Simulation summary

We ran PBEsol on Hf$_3$Rh$_3$SiGe$_2$ (space group P$\bar{6}$) and found that its E$_f$ is -1.0 eV atom⁻¹. When GaI$_3$O$_9$ (space group P6$_3$) is calculated with r2SCAN (remark: doubtful), the E$_f$ is -0.7 eV atom⁻¹.